Calculated properties

r²SCAN+rVV10 gives aluminum(110) a surface energy per unit area of 1.30 J m-2. When Al (Fm-3m) is measured, the mean surface energy is 1.14 J/m² (in ultra high vacuum or helium).
DFT-r2SCAN gives Hf<sub>2</sub>Ti<sub>3</sub>Ge<sub>4</sub>(110) (P2<sub>1</sub>/c, No. 14) a surface energy per unit area of 1.97 J m-2.
DFT-r2SCAN gives Mn<sub>2</sub>CoGa(112) (Imm2, No. 44) a surface energy per unit area of 1.76 J m-2.
DFT-r2SCAN predicts that the (110) surface of NiSi (Pmmn) (no spin) has a surface energy per unit area of 0.97 J m-2.
r²SCAN+rVV10 gives the (11-2) surface of SrWO4 (P21/c) a surface energy per unit area of 0.73 J m-2.
DFT-r2SCAN predicts that the (210) surface of MgGa2GeN4 (Pmn21) has a surface energy per unit area of 1.89 J m-2.
r²SCAN+rVV10 gives the (112) surface of CaNd2Te4 (I-42d) a surface energy per unit area of 0.60 J m-2.
DFT-r2SCAN predicts that the (211) surface of MnFe4SiB2 (I4/mcm) has a surface energy per unit area of 2.42 J m-2.
DFT-r2SCAN predicts that Bi<sub>2</sub>ZrO<sub>5</sub>(001) (Pnma, No. 62) has a surface energy per unit area of 0.65 J m-2.
r²SCAN+rVV10 gives AgIn<sub>3</sub>P<sub>2</sub>Te<sub>2</sub>(001) (P-4m2, No. 115) (remark: may be polar) a surface energy per unit area of 0.91 J m-2.
DFT-r2SCAN predicts that Si<sub>3</sub>C(111) (P-4m2, No. 115) has a surface energy per unit area of 1.10 J m-2.
DFT-PBEsol gives HfZr<sub>5</sub>N<sub>5</sub>(101) (C2/m, No. 12) a surface energy per unit area of 1.73 J m-2.
DFT-r2SCAN gives Nb<sub>6</sub>RhAu(211) (Pm-3, No. 200) a surface energy per unit area of 2.47 J m-2.
r²SCAN+rVV10 gives the (211) surface of CsCl-type RuSi (Pm-3m) a surface energy per unit area of 2.35 J m-2.
DFT-r2SCAN predicts that Sc<sub>3</sub>CO<sub>2</sub>(105) (Immm, No. 71) has a surface energy per unit area of 1.44 J m-2.
DFT-r2SCAN predicts that the (001) surface of Pt2Al (Pnma) has a surface energy per unit area of 1.79 J m-2.
DFT-r2SCAN predicts that CaTiPd<sub>6</sub>(113) (P4/mmm, No. 123) has a surface energy per unit area of 1.49 J m-2.
DFT-r2SCAN predicts that Nb<sub>5</sub>InC<sub>2</sub>(012) (Immm, No. 71) has a surface energy per unit area of 2.21 J m-2.
DFT-r2SCAN gives the (001) surface of ZnSnAsP (I212121) a surface energy per unit area of 0.74 J m-2.
DFT-r2SCAN gives potassium aluminate(111) (Fd-3m, No. 227) (remark: perhaps lowered by a distortion) a surface energy per unit area of 1.03 J m-2.
DFT-r2SCAN gives BaCu<sub>3</sub>Si<sub>2</sub>(001) (Cmcm, No. 63) a surface energy per unit area of 0.87 J m-2.
DFT-r2SCAN predicts that the (010) surface of Mg7HgZn16S24 (Pm) has a surface energy per unit area of 0.48 J m-2.
DFT-r2SCAN gives CuMg<sub>17</sub>Zn<sub>9</sub>O<sub>27</sub>(111) (Cm, No. 8) a surface energy per unit area of 1.68 J m-2.
r²SCAN+U+rVV10 gives β′-molybdenum trioxide(001) a surface energy per unit area of 0.46 J m-2.
DFT-r2SCAN gives Zn<sub>15</sub>NbO<sub>16</sub>(041) (Cm, No. 8) a surface energy per unit area of 0.80 J m-2.
DFT-r2SCAN gives ordered Mg<sub>0.125</sub>Zn<sub>0.875</sub>InAlO<sub>4</sub>(110) (Fmm2, No. 42) a surface energy per unit area of 1.39 J m-2.
DFT-r2SCAN predicts that the (10-13) surface of ZrNb2Fe9 (P3m1) has a surface energy per unit area of 2.49 J m-2.
r²SCAN+rVV10 predicts that Au<sub>2</sub>TlBi<sub>2</sub>(101) (P4/nmm, No. 129) (remark: perhaps lowered by a distortion) has a surface energy per unit area of 0.45 J m-2.
DFT-r2SCAN gives GaAl<sub>2</sub>P<sub>3</sub>(101) (Cc, No. 9) a surface energy per unit area of 1.00 J m-2.
r²SCAN+D4 gives the (001) surface of Lu2Te5O13 (P-1) a surface energy per unit area of 0.35 J m-2.
DFT-r2SCAN predicts that cubic inverse perovskite Ba<sub>3</sub>SbN(211) has a surface energy per unit area of 0.50 J m-2.
DFT-PBEsol predicts that the (110) surface of A15 Mo3Si (Pm-3n) has a surface energy per unit area of 2.95 J m-2.